With DD-r2SCANH with spin-orbit coupling, we obtain for rhombohedral RbAsF7B [R3, #146] an excess of the least direct gap over the band gap by DD-r2SCANH of 0.04 eV.